Computed values

Sr4As2O(100) surface (space group I4/mmm), 12.2 Å film | r²SCAN (remark: doubtful: it includes the strain energy of another functional's geometry) | E_surf: 0.85 J/m2
PtCu3(010) surface (space group C2/m), 8.1 Å film | GGA-PBEsol (remark: doubtful) | D(E) averaged from about 0.2 eV below to about 0.2 eV above E_F: 0.273 states/eV per atom
Ge2As2O (space group Cmc2_1) | GGA-PBEsol | E_f: -0.37 eV per atom
TiTaNbC3(110) surface (space group I4mm), 8.9 Å film | r²SCAN+rVV10 | calculated VBM–CBM gap: 0.00 eV
MnFeGe4, (100) film, about 9 Å thick, with Sn for the outermost Ge | GGA-PBE | workfunction: 4.22 eV
ordered PdGe0.5Si0.5(010) surface (space group Pmc2_1), 6.3 Å film | r²SCAN (remark: doubtful) | D(E) averaged from about 0.2 eV below to about 0.2 eV above E_F: 0.310 states/eV per atom
Mn2CoPtNi12 (space group I4/mmm) | MACE-MPA-0 (machine-learned potential) | atomic volume: 11.5 Å3/atom
ordered Zr0.5Ti0.5O2(100) surface (space group I-4m2), 5.9 Å film | GGA-PBE | CBM depth below vacuum: 4.06 eV
Mo3CrN4(11-20) surface (space group P-6m2), 7.0 Å film | r²SCAN (remark: doubtful) | E_surf: 2.47 J/m2
CdHgZn2S4 (space group P3m1) | GGA-PBEsol | incompressibility: 67 GPa
TaAl(10-10) surface (space group R-3m), 6.8 Å film | GGA-PBE | mean nearest-neighbour (NN) spacing: 2.775 Å | separation of the film's two opposite outermost atomic planes: 4.914 Å | smallest interatomic separation: 2.765 Å
PrAu2Al2 (space group P4/nmm), (100) surface, 4.4 Å film | GGA-PBEsol | workfunction: 3.82 eV
cubic tin telluride(001) surface, 18.9 Å film | HSEsol (remark: doubtful: the step to a band edge, which was taken from another method's bands, may not hold here) | valence band maximum below the vacuum level: 4.22 eV
RuGe (space group Pm-3m), Pd_{Ru}, 1 in 16 | GGA-PBEsol (remark: doubtful) | substitutional energy: 0.19 eV
TaW6 (space group Fmmm) | PET-OMAD-S (machine-learned potential) | atomic volume: 15.9 Å3/atom
inverse spinel MgGa2O4 (space group Imma), Sn substituting for Ga (4-fold site), 1 in 16 | r²SCAN+rVV10 | substitutional energy: 2.78 eV
InGa2N3 (space group P63mc), Sn substituting for Ga (site 2 of 2), 1 in 12 | GGA-PBEsol | substitutional energy: 1.92 eV
vacancy-ordered double perovskite K2PtBr6 (space group Fm-3m), (111) surface, 6.1 Å film | PW91 | CBM depth below vacuum: 4.85 eV
MoRu2Ir2Al4 (space group P3m1), V_{Al}^0 (next to 6 Al and 4 Ir), 36-atom cell, from the pure elements | PET-MAD-S 1.6 (machine-learned potential) (remark: doubtful: a label or description may not fit the structure that was computed) | E_f: 2.34 eV
Sn2S3Se (space group P3m1) | PBE+D3(BJ) | lattice parameter a: 3.708 Å | unit-cell edge length c: 23.50 Å
HgCd2SeTe2(100) surface (space group I-4m2), 4.6 Å film | GGA-PBE | mean nearest-neighbour (NN) spacing: 2.708 Å | separation of the film's two opposite outermost atomic planes: 3.172 Å | smallest interatomic separation: 2.597 Å
aluminum phosphate(001) surface (space group P2_1), 4.5 Å film | HSE06@PBE | calculated minimum direct band gap: 7.358 eV
B1 cadmium oxide(110) surface, 5.1 Å film | SevenNet-l3i5 (machine-learned potential) | E_surf: 1.24 J/m2; vs measured: CdO (Fm-3m): mean surface energy = 0.5 J/m² (rough surface enthalpy from heat of dissolution of powder, heat of solution calorimetry)
PtAu(10-10) surface (space group R-3m), 4.9 Å film | r²SCAN | calculated VBM–CBM gap: 0.00 eV; vs measured: bulk Au0.5Pt0.5 (alloy): band gap = 0 eV (metallic, no gap)